Simulation summary

Co substituting for Ru in ScRuAl5 [P4/mmm] (1 in 4) was studied in DFT (r2SCAN) (remark: doubtful), where its energy of substitution equals 0.53 eV.
Within MACE-MPA-0 (machine-learned potential), ScPtAgZn [F4̄3m] is found to have a compression modulus of 105 GPa.
the (110) Mn₄FePtNi₄ surface [P4mm] (slab thickness = 8.2 Å) was studied in DFT (r2SCAN), where its E_surf equals 2.03 J m⁻².
the (110) Rh₂ZnGe surface [P4/mmm] (slab thickness = 8.5 Å) was studied in DFT-PBEsol (remark: doubtful), where its average DOS within approximately ±0.2 eV of the Fermi level equals 0.436 states/eV per atom.
the (010) Cs₄RhO₄ surface [C2/m] (slab thickness = 9.9 Å) was studied in DFT (r2SCAN), where its VBM depth below vacuum equals 3.50 eV.
Within rSCAN, a neutral K vacancy defect (Vac_{K}) (site 2 of 2) in K₂SnTeO₆ [R3] (periodic cell with 40 atoms) is found to have a calculated maximum gap around the Fermi energy of 3.218 eV and a calculated ε(lowest unoccupied) − ε(highest occupied) of 0.000 eV.
Within hybrid DFT (HSE06), the (110) PdNiZnIn surface [F4̄3m] (slab thickness = 6.5 Å) is found to have a WF of 4.57 eV.
Within DFT-PBEsol, a substitutional Be impurity at the Pt site (Be_{Pt}) in Pt₂B [P6₃/mmc] (sublattice concentration 1/16) is found to have an energy of substitution of 0.09 eV.
A neutral Te vacancy defect (Vac_{Te}) (site 6 of 6) in ordered Hg₀.₅Zn₀.₅Te [P1] (periodic cell with 24 atoms) was studied in LC-ωPBE+SOC (remark: doubtful: the k-mesh, or the interpolation on it, may be too coarse), where its calculated maximum gap around the Fermi energy equals 5.015 eV and its calculated ε(lowest unoccupied) − ε(highest occupied) equals 5.015 eV.
Within hybrid DFT (HSE06), Hf₆NiPd₅Ga₆ [P6̄] (pair in the close arrangement) is found to have an average DOS within approximately ±0.4 eV of the Fermi level of 0.256 states/eV per atom.
Within DFT (r2SCAN), a substitutional Se impurity at the Si site (Se_{Si}) in magnesium orthosilicate [P3̄m1] (sublattice concentration 1/6) is found to have an energy of substitution of 8.63 eV.
A neutral Hf vacancy in Hf2PdAl3 [P63/mmc] (36-atom cell, from the pure elements) was studied in DFT-PBEsol, where its formation energy E_f equals 2.65 eV.
A substitutional Sb impurity at the Sn site (Sb_{Sn}) (site 1 of 7) in CdSn₇O₈ [P4mm] (sublattice concentration 1/14) was studied in rVV10, where its energy of substitution equals 1.14 eV.
Within PBEsol+DMFT, Fe₂Co₂Al₇ [C2/m] is found to have a largest screened d-shell local moment in the paramagnetic phase of 0.563 Bohr magnetons and a largest instantaneous d-electron local moment of 1.742 Bohr magnetons.
the (110) FeCo₂ surface [C2/m] (slab thickness = 13.6 Å) was studied in HSEsol, where its total magnetic moment per atom equals 2.33 μ_B/atom.
Within DFT (r2SCAN), Cd4HgS3Se2 [Imm2] is found to have an E_form of -0.65 eV/atom.
Within DFT (r2SCAN), In6AlGa3P2As8 [C2] is found to have a hole effective mass (harmonic mean over directions) of 0.104 m_e and a mixing enthalpy with respect to Imm2 In₃Al₂PAs₄ and Imm2 In₃Ga₂PAs₄ of 2.179 meV per atom.
Within N12, a two-dimensional crystal of ordered Hf₀.₅Ti₀.₅S₀.₅Se₁.₅ [Pm] (number of layers: 2) is found to have an average DOS within approximately ±0.2 eV of the Fermi level of 0.150 states/eV per atom.
A (0001) film of Cu2Sn3 (about 13 Å thick, with Sb for the outermost Sn) was studied in DFT-PBEsol (remark: doubtful), where its WF equals 4.67 eV.
Ru9Zn7Sb8 [Fm-3m] was studied in hybrid DFT (HSE06), where its E_form equals -0.31 eV/atom.
A neutral Zr-on-Sc antisite (3-fold site) in Sc8ZrN6 [R-3] (30-atom cell, from the pure elements) was studied in hybrid DFT (HSE06) (remark: doubtful: it includes the strain energy of another functional's geometry), where its formation energy E_f equals 0.47 eV.
Within hybrid DFT (HSE06), Ta₁₀W [C2/m] is found to have an average DOS within approximately ±0.4 eV of the Fermi level of 0.983 states/eV per atom.
A thin film exposing the (0001) face of MnIr₂Al₄ (≈13-Å-thick layer with the outermost Al substituted by In, indices in the ordered crystal's lattice basis) was studied in hybrid DFT (HSE06), where its total magnetic moment per atom equals 0.49 μ_B/atom.
the (110) LaScZn₂ surface [P4/mmm] (slab thickness = 4.9 Å) was studied in DFT-PBEsol, where its average DOS within approximately ±0.2 eV of the Fermi level equals 1.427 states/eV per atom.
A substitutional Si impurity at the Al site (Si_{Al}) in NbNiAl₂ [P4/mmm] (sublattice concentration 1/16) was studied in DFT (r2SCAN), where its energy of substitution equals 0.30 eV.
the (110) Pt₅Cu₄ surface [I4/mmm] (slab thickness = 11.4 Å) was studied in hybrid DFT (HSE06) (remark: doubtful: it includes the strain energy of another functional's geometry), where its E_surf equals 1.78 J m⁻².
Within HSE06+SOC, Cd4MnSe4Te [I-4] is found to have a calculated maximum gap around the Fermi energy of 1.371 eV, a calculated ε(lowest unoccupied) − ε(highest occupied) of 1.371 eV, a largest local magnetic moment (spin contribution) of 4.479 Bohr magnetons and a maximum absolute local orbital moment of 0.005 Bohr magnetons.
Within r²SCAN+SOC, a substitutional Ag impurity at the In site (Ag_{In}) in rock-salt indium phosphide [Fm3̄m] (3.7% Ag doping) (remark: doubtful) is found to have an average DOS within approximately ±0.4 eV of the Fermi level of 0.387 states/eV per atom.
Sc substituting for Ta (14-fold site) in Ta8V [I4/mmm] (1 in 24) was studied in DFT (r2SCAN), where its average DOS within approximately ±0.4 eV of the Fermi level equals 1.350 states/eV per atom.
Within DFT-PBEsol, Ag substituting for W (14-fold site) in W [Pm-3n] (3.12% Ag) is found to have an average DOS within approximately ±0.4 eV of the Fermi level of 0.477 states/eV per atom.
Within DFT (r2SCAN), NbMnRh₆ [P4/mmm] is found to have a unit-cell edge length a of 5.428 Å and a c lattice constant of 3.839 Å.
Si substituting for As (5-fold site) in HfZrGe2As2 [P4mm] (1 in 8) was studied in hybrid DFT (HSE06), where its average DOS within approximately ±0.4 eV of the Fermi level equals 0.269 states/eV per atom.